Simulation summary

formula  case  method  remark  E − 0.875 E(perovskite SrTiO₃) − 0.125 E(perovskite NaNbO₃) [meV per formula unit]
perovskite SrTiO₃ with 1 Sr replaced by Na and 1 Ti by Nb in a supercell of 8 formula units  single quasirandom atomic arrangement, relaxed to σij = 0  PBEsol  not checked against measurements  24.4